First-principles data

r2SCAN run on LaPtGe [No. 189] finished: heat of formation = -1.2 eV/atom